First-principles data

[optB88-vdW//rev-vdW-DF2] cleavage of CF2C(O)CHC(CF3)O* into CF3C(O)CHC(CF)O* and F* on Al/Cu-terminated η2-CuAl(001) (setting with b shortest and a longest) (remark: the same calculation in rev-vdW-DF2 missed its lab check; no saddle, as the path falls straight to the products): proposed-path barrier height above the adsorbed initial state = 0.04 eV
[optB88-vdW//rev-vdW-DF2] the reaction Ru(acac)2(CO)2* → Ru(acac)2(CO)* + CO* on Ru(10-15), acac: acetylacetonate (remark: the same calculation in rev-vdW-DF2 missed its lab check; no saddle, as the path falls straight to the products; the top lies below the separated reactants or products): proposed-path barrier height above the adsorbed initial state = -0.11 eV, maximum energy along the proposed reaction path, relative to the gas-phase reactant = -3.64 eV
[r2SCAN+rVV10//rev-vdW-DF2] the reaction Al(CH3CH(CH2)CH3)2F* → Al(CH3CH(CH2)CH3)F* + CH3CH(CH2)CH3* on Al-terminated NiAl(100) (remark: the same calculation in rev-vdW-DF2 missed its lab check; the barrier may be far too high, as the top wasn't joined to the reactant; no saddle, as the path falls straight to the products): proposed-path barrier height above the adsorbed initial state = 0.22 eV, maximum energy along the proposed reaction path, relative to the gas-phase reactant = -2.44 eV
[optB88-vdW//rev-vdW-DF2] Co(CO)3(NO)(ads) → Co(CO)2(NO)(ads) + CO(ads) on CoSi2(111) (Si termination, Co precoverage 5.4 nm⁻²), A = 1.12 nm² (remark: the same calculation in rev-vdW-DF2 missed its lab check on clean surfaces' barriers; an adsorbed state may be short-lived; it may split as it lands; no saddle was found on the path): proposed-path barrier height above the adsorbed initial state = 0.03 eV